PtV₃Zr₂ (P6₃/mmc); MACE-MPA-0 (machine-learned potential) (remark: without LO-TO splitting); highest zone-center phonon frequency 207 cm⁻¹
Sb₃Se₂Te₂ (C2/m); PET-OMAD-S (machine-learned potential); formation energy -0.14 eV per atom
(101)-oriented Cu₄YZn₂ surface (I4/mmm), 7.8 Å thick layer; vdW-DF3-opt1; density of states within about 0.2 eV of the Fermi level 0.547 states/eV per atom
Ba₂Cl₂PTl (P-6m2); DFT-r2SCAN (remark: doubtful); mean electron effective mass 0.45 electron masses
Al₂InN₆Sc₃ (Pm), Pb at the Sc position (Pb_Sc) (site 2 of 3), site fraction 1/12; LC-ωPBE (remark: doubtful); theoretical widest gap near the Fermi level 5.354 eV
Bi₂NaO₆Ta (R3); DFT-r2SCAN; lattice constant a 5.821 Å; lattice constant c 14.64 Å
(110)-oriented Ir₃Ru₂Zn surface (P4/mmm), 7.6 Å thick layer; TASK; density of states within about 0.2 eV of the Fermi level 1.040 states/eV per atom
Mn₂Ti₃ (P4/mmm), Ni at the Mn position (Ni_Mn) (site 1 of 2), site fraction 1/16; DFT-r2SCAN (remark: doubtful: the cells may be in different spin or electronic states, so their differences needn't come from the stated change); substitution energy -0.72 eV
Co₃Fe₄ (I4/mmm); DFT-PBEsol; formation energy -0.02 eV per atom
Mg₂O₃Zn, (001) slab, approx. thickness: 13 Å, orientation: {100} (parent cubic basis); DFT-r2SCAN; ionization potential 5.10 eV
iron distannide (Fmmm); DFT-r2SCAN; lattice constant a 5.323 Å; lattice constant b 9.293 Å; lattice constant c 9.332 Å
Au₄In₃Sb₂Sn₃ (Cm), neutral Sn-on-Au antisite (Sn_Au) (next to 5 In and 3 Sb), 36 atoms/cell; DFT-PBEsol; mean outward shift of the defect site's first shell of neighbours 0.144 Å; largest shift of a host atom 0.168 Å